Ti2FeIn in P4/mmm by r2SCAN+SOC -> orbital moments (spins along c, Ti) -0.020 μB, orbital moments (spins along c, Fe) 0.031 μB, orbital moments (spins along a, Ti) -0.019 μB, orbital moments (spins along a, Fe) 0.037 μB
niobium vanadium oxide NbV3O8 in Cm, monoclinic by r2SCAN+U -> rms displacement along one axis at 298 K (Nb) 0.059 Å, rms displacement along one axis at 298 K (V) 0.064 Å, rms displacement along one axis at 298 K (O) 0.084 Å